Simulation summary

| Crystal | Space group | System | Method | Cl height above the topmost atom of the film [angstrom] | Shortest Cl(ads)–Al interatomic distance [angstrom] |
|---|---|---|---|---|---|
| Al3Sc | Pm-3m | free-standing 1.3 nm thick (110) film, 9 atomic layers, both faces Al-terminated, with 4.2 Cl atoms/nm² adsorbed in an ordered layer on the top face | r2SCAN meta-GGA | 1.87 | 2.37 |